Computed values

## C3 Si6 Sn1 [No. 8]
PET-OMAD-S (machine-learned potential) results
incompressibility: 125 GPa

## Al1 C1 Nb1 Zr1 [No. 187]
HSE06 results
remark: doubtful: it includes the strain energy of another functional's geometry
relative total energy (P63mc phase taken as zero): 7.18 meV atom⁻¹

## Mo1 Nb2 W1 [No. 47]
vdW-DF2 results
cell volume per atom: 17.9 Å^3/atom

## Bi2 K1 Mg2 Na1 [No. 99]
PET-OMat-S (machine-learned potential) results
C44: 8.12 GPa
Poisson's ratio νH in the Hill approximation: 0.274
longitudinal acoustic velocity (polycrystalline average): 2.717 km/s
transverse acoustic velocity vT in polycrystalline form: 1.516 km/s
ΘD (elastic): 157.3 K